Simulation summary

Q: What does HISS give for a thin film exposing the (112̄0) face of PbSnTe₂ (approximately 9 Å thick, {110} in cubic notation, with sulfur replacing the outermost tellurium)?
A: The theoretical band-gap energy is 1.3 eV.

Task: estimate the HSE06 result for PPd₈Si₂(110) (#12) (7.7 Å thin film).
Answer: theoretical band-gap energy 0.0 eV

Q: What does HSE06 give for a thin film exposing the (001) face of Sb₅Sc₄Ti (approximately 14 Å thick, {100} in cubic notation, with lanthanum replacing the outermost scandium)?
A: The theoretical band-gap energy is 0.0 eV.

Q: What does HSE12 give for La3Ni4Si2 (C2/m)?
A: The theoretical band-gap energy is 0.0 eV.

Task: estimate the HSE06 result for Hf₄MoPd₃(110) (#123) (11.5 Å thin film).
Answer: theoretical band-gap energy 0.0 eV

Task: estimate the SG4 result for BaRhZn₂ (#160).
Answer: theoretical band-gap energy 0.0 eV

Task: estimate the HSE06 result for IrNi₅Zn₆ (#65).
Answer: theoretical band-gap energy 0.0 eV

Q: What does HSE06 give for InAl2NP2 (I-4m2)?
A: The theoretical band-gap energy is 1.0 eV.